With TASK, we obtain for interstitial C near the nitrided SiO2/4H-SiC(11-20) interface (0.9 Å from interface 2 inside 4H-SiC, 1 C + 2 Si bonds in charge state +2, 4 Si bonds in charge state -2) (remark: one site in one model; a metastable level in HSE06; the defect moves or rebonds away from this site; not converged with the cell's size; the same calculation in HSE06 missed its lab check) a defect level (0/-1) above EV of 4H-SiC of 2.20 eV and a defect level (-1/-2) above EV of 4H-SiC of 1.59 eV.